DFT results

## Rb₃BiF₆ (space group #146)
DFT (r2SCAN) results
mass density: 4.38 g/cm³
energy above the convex hull of competing phases: 12 meV atom⁻¹
cohesion energy: 3.80 eV atom⁻¹

## In2ThF6 (space group P1)
hybrid DFT (HSE06) results
calculated band gap: 3.20 eV

## BaSc₂Se₄ (space group #63)
G₀W₀@r2SCAN (with r2SCAN's spin-orbit coupling added) results
calculated lowest direct energy gap at the G0W0 level including spin–orbit interaction: 2.24 eV
calculated difference between the direct and fundamental band gaps (G0W0+SOC): 0.46 eV

## Ba3Sn2O5(OH)4 (space group C2/m)
r2SCAN+rVV10 results
mass density: 6.15 g/cm³
cohesion energy: 4.81 eV atom⁻¹

## ScFe₆Ga₆ (space group #71)
DFT (r2SCAN) results
E_form: -0.19 eV atom⁻¹

## SmOBr (space group P4/nmm)
DFT (PBE) results
mass density: 5.64 g/cm³
energy above the convex hull of competing phases: -97 meV atom⁻¹
expt.: density = 6.616 g/cm³

## CsB₃S₅ (space group #113)
DFT (PBE) results
V/N: 23.6 Å³ per atom

## U₃Fe₅Ge₂ (space group #123)
DFT (r2SCAN) results
mass density: 12.28 g/cm³
energy above the convex hull of competing phases: 228 meV atom⁻¹
cohesion energy: 4.71 eV atom⁻¹
D(EF): 0.91 per eV per atom

## LiZnGaF₆ (space group #163)
r2SCAN+U results
V/N: 10.4 Å³ per atom

## BaMg₃Te₄ (space group #121)
DFT (r2SCAN) results
V/N: 34.5 Å³ per atom

## MgBeSc₂O₅ (space group #10)
DFT (PBE) results
calculated direct band gap: 3.39 eV

## CeRh2Ge2 (space group I4/mmm)
DFT (r2SCAN) results
maximum local moment m_max: 0.94 μB
spontaneous magnetization: 0.00 T
absolute spin polarisation at the Fermi level: 0.0 %
energy gain of the FM state over the most stable alternative spin configuration: -27 meV per magnetic atom
expt.: ordered moment = 2.15 μB (for Ce)